elpasolite Rb2NaTiF6, substitutional S impurity at the F site (S(F)), sublattice concentration 1/24; GGA-PBEsol; mean density of states in a window of roughly ±0.4 eV centred on EF 0.410 states/eV per atom; degree of spin polarisation around EF 79.69 %; net spin magnetic moment per cell 3 μB; largest on-site spin moment 0.721 μB
rhombohedral NaUO4 in #166, neutral U vacancy (V(U)), 24 atoms/cell; r2SCAN+SOC (remark: doubtful); mean density of states in a window of roughly ±0.4 eV centred on EF 0.202 states/eV per atom
trigonal Ti10Sn7 in #162, substitutional Mo impurity at the Ti site (Mo(Ti)) (14-fold site), sublattice concentration 1/20; HSE; mean density of states in a window of roughly ±0.4 eV centred on EF 0.549 states/eV per atom
tetragonal IrRh2Ni5 in #139; DFT-LDA; mean density of states in a window of roughly ±0.4 eV centred on EF 1.731 states/eV per atom; degree of spin polarisation around EF -18.74 %; largest on-site spin moment 0.712 μB
tetragonal SrNbIr2Al in #119, substitutional W impurity at the Nb site (W(Nb)), sublattice concentration 1/5; SG4; mean density of states in a window of roughly ±0.4 eV centred on EF 0.792 states/eV per atom
trigonal Ta2Sn2S7Se in #156, neutral Ta on the Sn site (Ta(Sn)) (site 2 of 2), 48 atoms/cell; optB88-vdW; mean density of states in a window of roughly ±0.4 eV centred on EF 0.362 states/eV per atom
rhombohedral Mn5Al8, substitutional Hg impurity at the Al site (Hg(Al)) (next to 8 Al and 3 Mn), sublattice concentration 1/16; GGA-PBEsol (remark: doubtful); mean density of states in a window of roughly ±0.4 eV centred on EF 0.664 states/eV per atom; degree of spin polarisation around EF -14.06 %; net spin magnetic moment per cell 4.565 μB; largest on-site spin moment 1.855 μB
Mg3PdAl3Ge2 in P-62m; HLE17; mean density of states in a window of roughly ±0.4 eV centred on EF 0.251 states/eV per atom